Calculated properties

Calculations on Ti₃Ta₅ (space group P4/mmm, #123) with r2SCAN-L yield a reflectance at 589 nm of 40.70 %, a refractive index at 589 nm of 2.289, a refractive index at 193 nm of 0.915 and an extinction coefficient at 193 nm of 2.509. Calculations on ordered Ge₀.₅Sn₀.₅Te (space group P4/mmm, #123) (under +4.5% shear between [001] and [110]) with HLE17 yield a reflectance at 589 nm of 68.83 %, a refractive index at 589 nm of 4.045, an extinction coefficient at 589 nm of 5.144, a refractive index at 193 nm of 1.473 and an extinction coefficient at 193 nm of 0.872. With GGA-PBEsol, we obtain for Pt₄Ag₃Sn (space group I4/mmm, #139) (biaxially strained by +2.4% in the (110) plane, cell otherwise fixed) a reflectance at 589 nm of 57.21 %, a refractive index at 589 nm of 2.671, an extinction coefficient at 589 nm of 3.390, a refractive index at 193 nm of 1.515 and an extinction coefficient at 193 nm of 1.683. Calculations on RuB (space group P-6m2) (at 1.5 GPa) with GGA-PBEsol yield a reflectance at 589 nm of 44.56 %, a refractive index at 589 nm of 3.597, an extinction coefficient at 589 nm of 2.196, a refractive index at 193 nm of 2.350 and an extinction coefficient at 193 nm of 2.057. With r²SCAN, we obtain for LaCuO₃ (space group R3̄c, #167) (-1% [112̄0] uniaxial strain) a reflectance at 589 nm of 44.21 %, a refractive index at 589 nm of 1.208, an extinction coefficient at 589 nm of 1.946, a refractive index at 193 nm of 1.982 and an extinction coefficient at 193 nm of 1.059. With OFR2, we obtain for rutile RuO₂ a reflectance at 589 nm of 44.05 %, a refractive index at 589 nm of 0.628, an extinction coefficient at 589 nm of 1.356, a refractive index at 193 nm of 2.259 and an extinction coefficient at 193 nm of 1.330. Calculations on Sc5IrIn4 (space group P4/mmm) (+1% biaxial strain in the (001) plane, other dimensions held) with r²SCAN yield a reflectance at 589 nm of 51.58 %, a refractive index at 589 nm of 3.237, an extinction coefficient at 589 nm of 2.965, a refractive index at 193 nm of 0.814 and an extinction coefficient at 193 nm of 2.313. With LAK, we obtain for ScHfAl₄ (space group F4̄3m, #216) a reflectance at 589 nm of 63.05 %, a refractive index at 589 nm of 4.427, an extinction coefficient at 589 nm of 4.297, a refractive index at 193 nm of 1.290 and an extinction coefficient at 193 nm of 2.608. With GGA-PBEsol, we obtain for D022 VAl3 (space group I4/mmm) (+3.6% shear strain between [100] and [001]) a reflectance at 589 nm of 54.36 %, a refractive index at 589 nm of 5.061, an extinction coefficient at 589 nm of 2.760, a refractive index at 193 nm of 0.816 and an extinction coefficient at 193 nm of 3.072. With revTPSS, we obtain for Mg₂Y₃ (space group P4/mmm, #123) (1.5 GPa) a reflectance at 589 nm of 55.81 %, a refractive index at 589 nm of 2.715, an extinction coefficient at 589 nm of 3.282 and an extinction coefficient at 193 nm of 2.121. Calculations on In2GaP2As (space group Immm) with r²SCAN yield a reflectance at 589 nm of 51.00 %, a refractive index at 589 nm of 4.870, an extinction coefficient at 589 nm of 2.302, a refractive index at 193 nm of 1.036 and an extinction coefficient at 193 nm of 1.835. With r²SCAN, we obtain for ordered HfFeIrIn₀.₅Ga₀.₅ (space group P4̄m2, #115) (constrained to the Hf₂Fe₂Ir₂AlGa lattice) a reflectance at 589 nm of 51.48 %, a refractive index at 589 nm of 4.389, an extinction coefficient at 589 nm of 2.672, a refractive index at 193 nm of 1.882 and an extinction coefficient at 193 nm of 2.339.